Simulation summary

With r2SCAN with a full core hole, we obtain for a random O atom in amorphous In-Ga-Zn-O (In:Ga:Zn = 3:1:1) (pristine) (remark: such values missed their lab check; a learned potential made the glass) a mean E_onset at the O K edge (5 sites bonded to 2 In + 2 Zn, threshold 0.25 Mb, broadening 1 eV, calibrated to expt. ZnO peak) of 531.69 eV, an O K-edge XAS onset energy averaged over the 9 sites coordinated by 3 In (at a cross section of 0.25 Mb, broadened by 1 eV, aligned to the experimental ZnO peak) of 531.24 eV, a mean E_onset at the O K edge (9 sites bonded to 3 In + 1 Ga, threshold 0.25 Mb, broadening 1 eV, calibrated to expt. ZnO peak) of 532.00 eV, a mean E_onset at the O K edge (5 sites bonded to 3 In + 1 Zn, threshold 0.25 Mb, broadening 1 eV, calibrated to expt. ZnO peak) of 531.85 eV, an O K-edge XAS onset energy averaged over the 6 sites coordinated by 4 In (at a cross section of 0.25 Mb, broadened by 1 eV, aligned to the experimental ZnO peak) of 531.58 eV and a center of gravity of the O K-edge absorption from 528 to 548 eV (mean of 64 sites, 1 eV broadening, energy scale calibrated to the measured ZnO peak) of 538.40 eV.
With DD-RSH-CAM, we obtain for a substitutional K impurity at the Y site (K(Y)) in rhombohedral yttrium oxyfluoride in R-3m (remark: this charge state isn't settled) a closest potassium–fluorine distance, charge state +1 of 2.34 Å, a K off-site displacement, q = +1 of 0.53 Å, a closest potassium–fluorine distance, charge state -1 of 2.45 Å, a K off-site displacement, q = -1 of 0.21 Å, a closest potassium–fluorine distance, charge state -2 of 2.50 Å and a K off-site displacement, q = -2 of 0.16 Å.
Calculations on the aqueous cleavage of the Sn-O bond of Sn(CH3)(OH)2-OSn(OH)2CH3 (a cluster model of a tin-oxo resist) by F⁻ (3 additional explicit water molecules, 1 M etchant, pathway in which the metal first binds the incoming group) with r2SCAN-D4/SMD//B3LYP-D4 (remark: this method missed its lab check; includes the metal's uptake of water; the metal may hold too few waters; forms with a further bridge, which can be much lower, were left out) yield a G(reactant complex) − G(separated reactants) at 25 °C of -17.4 kJ mol⁻¹, a relative free energy of TS2 at 25 °C (Sn-O cleavage, separated reactants taken as zero) of -10.3 kJ mol⁻¹ and a G(product complex) − G(separated reactants) at 25 °C of -26.1 kJ mol⁻¹.
With HSE06-D3(BJ) on r2SCAN+rVV10 geometries, we obtain for one N atom on suspended 1H-WS2 monolayer with a closest-spaced top–bottom pair of S vacancies (remark: r2SCAN+rVV10 missed the one such barrier measured; bonds of the sheet break open; only between two bound sites, not for getting free; leaving the opening costs more; partly strain, at r2SCAN+rVV10's lattice constant) a ΔE‡ for passage through the sheet (from the landing site) of 0.33 eV.
Calculations on AlCl3 adsorbed on Al-terminated RuAl(100) precovered with 1.9 dmbd per nm² (1.61 nm² cell, dmbd: 2,3-dimethylbutadiene) with r2SCAN+rVV10//rev-vdW-DF2 (remark: the same calculation in rev-vdW-DF2 missed its lab check on clean surfaces) yield an E_ads (negative if bound) of -2.63 eV.
Calculations on a Mg–Mg defect pair (Mg(B)–Mg(B)) in hexagonal boron nitride (at the measured lattice, charge -1, spin 1/2, about C1 symmetry, nucleus: Mg with 4 N at 1.89 to 2.37 Å, part of the defect, 2.0 Å from the atom with the most spin) with DD-PBE0 on HSE06 geometries (remark: this charge is never the stable one) yield a ²⁵Mg nuclear quadrupole coupling constant of -15.3 MHz and a Voronoi atomic spin population ρ of -0.002 electrons.
Calculations on the band of the Al-N stretch of NH2 bonded to Al (mixed with the rock of NH2 bonded to Al; motion of the slab's own bonds; 5 modes per cell) at the reacting site after the step N-H* + MoO2Cl2 → N-MoO2Cl* + HCl on AlN(10-10) surface with each top-layer Al capped by one NH2 and each top-layer N by one H (cell covering 0.9 square nanometres) with DFT-PBEsol (remark: not checked against measurements; the product may have lower forms) yield an I_IR per cell (E ⊥ surface) of 45 km/mol.
Calculations on zinc-blende SiC (3C, F-43m) with 3.7% In substitution on the C sublattice (1.8×10²¹ dopants/cm³) (periodically repeated neutral dopants, lattice constants fixed at the undoped r2SCAN values, no SOC) with HSE06 on r2SCAN geometries (remark: not checked against measurements; dopant states pin the Fermi level, so the carrier count is an estimate) yield a mean energy of the minority-spin In p level in the conduction band (above the valence band edge) of 2.58 eV, a bottom of the minority-spin In p level in the conduction band (above the valence band edge) of 2.58 eV, a top of the minority-spin In p level in the conduction band (above the valence band edge) of 2.58 eV, a filling of the minority-spin In p level in the conduction band of 2.0 % and a share on In of the minority-spin In p level in the conduction band of 29 %.
With RPBE//rev-vdW-DF2, we obtain for CH3CH(CH3)OH on Mo(110) at an initial Cp coverage of 2.3 nm⁻² (1.75 nm² of surface per periodic cell) (remark: the same calculation in rev-vdW-DF2 missed its lab check on clean surfaces; the clean surface's cell may differ in width) a ΔE_ads relative to the clean surface (positive = weaker adsorption) of 0.66 eV.
With DFT-PBEsol, we obtain for a single Si adatom on Rh(111) a nearest-neighbor Rh distance at the saddle point of the minimum-barrier hop of 2.24 Å, an adatom height at the transition state of the easiest hop, relative to the clean surface's outermost atom of 1.75 Å, a q_Bader at the saddle point of the easiest hop of 0.82 e and a Hirshfeld spin moment (absolute value) of the diffusing adatom at the top of the lowest hopping barrier of 0.00 Bohr magnetons.
With HSE06 ΔSCF on r2SCAN+rVV10 geometries, we obtain for a C atom (bonded to 2 F, and to O and Hf of the surface) of intact adsorbed CF2 on OH-terminated m-HfO2(-111) (terminal OH: 2.3 nm⁻², bridging OH: 2.3 nm⁻²) (0.76 nm⁻² coverage) (remark: its lab check passed, but had no case like this; at best metastable, as a reacted form is lower; a bond of the surface opens) a C 1s binding energy (referenced to the vacuum level of the adsorbate-free surface, calibrated to one measured line) of 293.98 eV.
Calculations on silicon carbide in F-43m (under negative hydrostatic pressure) with DFT (r2SCAN) yield a bond distance r_Si–C (bond with the largest elongation, mean linear strain 0%) of 1.886 Å, a bond distance r_Si–C (bond with the largest elongation, mean linear strain 0.8%) of 1.901 Å, a bond distance r_Si–C (bond with the largest elongation, mean linear strain 2%) of 1.923 Å, a bond distance r_Si–C (bond with the largest elongation, mean linear strain 4%) of 1.961 Å, a bond distance r_Si–C (bond with the largest elongation, mean linear strain 6%) of 1.999 Å and a bond distance r_Si–C (bond with the largest elongation, mean linear strain 8%) of 2.037 Å.